Computed values

GGA-PBEsol gives a neutral Ga-on-Ir antisite (next to 8 Ga, 5 Ir and 1 Pt) in Ir3PtGa4 (space group P4/mmm) (32-atom cell) a density of states within about 0.4 eV of the Fermi level of 0.312 states/eV per atom. r²SCAN predicts that a substitutional Cd impurity at the Zn site (next to 2 Au, 6 Mg and 2 Zn) in Au2 Mg3 Zn4 (space group #12) (1 in every 16 substituted) has a density of states within about 0.4 eV of the Fermi level of 0.245 states/eV per atom. r²SCAN gives C3 Fe1 La3 (space group #63) a density of states within about 0.4 eV of the Fermi level of 0.470 states/eV per atom, a spin polarisation near the Fermi level of 5.38 % and a largest spin moment on one atom of 1.424 μB. SG4 gives Ir4Ni (space group C2/m) a density of states within about 0.4 eV of the Fermi level of 1.164 states/eV per atom. r²SCAN gives a substitutional Co impurity at the Pt site (next to 8 Fe, 2 Ni and 2 Pt) in Fe4 Ni1 Pt3 (space group #12) (8.33% Co-doped) a density of states within about 0.4 eV of the Fermi level of 0.635 states/eV per atom, a spin polarisation near the Fermi level of -57.36 %, a net spin moment of the cell of 57.96 μB and a largest spin moment on one atom of 3.271 μB. r²SCAN predicts that WC-type HfS (space group P-6m2) has a density of states within about 0.4 eV of the Fermi level of 0.098 states/eV per atom. GGA-PBEsol predicts that Ge1 Ni2 Pt6 Si7 Sr4 (space group #121) has a density of states within about 0.4 eV of the Fermi level of 0.519 states/eV per atom and an energy of mixing from Sr2NiPt3Si4 and Sr2NiPt3Ge4 in the P-4m2 structure of 3.250 meV/atom. WC gives a substitutional Mg impurity at the In site in Au1 Cu4 In1 (space group #216) (1 in every 4 substituted) a density of states within about 0.4 eV of the Fermi level of 0.335 states/eV per atom. PBEsol+D3(BJ) predicts that a neutral Al vacancy defect (site 4 of 4) in Al8 Ca1 Mg3 (space group #156) (supercell size: 36 atoms) has a density of states within about 0.4 eV of the Fermi level of 0.446 states/eV per atom. BLYP predicts that Hf5 O2 Zr1 (space group #5) has a density of states within about 0.4 eV of the Fermi level of 0.604 states/eV per atom. r²SCAN gives a neutral Pt vacancy defect (next to 4 Mg and 5 Sc) in Mg1 Pt2 Sc3 (space group #26) (supercell size: 24 atoms) a density of states within about 0.4 eV of the Fermi level of 0.847 states/eV per atom. HSE gives Al1 Mn2 (space group #139) (remark: doubtful: the k-mesh, or the interpolation on it, may be too coarse) a density of states within about 0.4 eV of the Fermi level of 0.666 states/eV per atom.